Simulation summary

* C24H10N2Na2O18Zn4 [C2/m, no. 12]: r2SCAN+rVV10 mn* at 14° to the bc-plane normal 7.4 m₀, electron effective mass at 14° from the c axis 29 m₀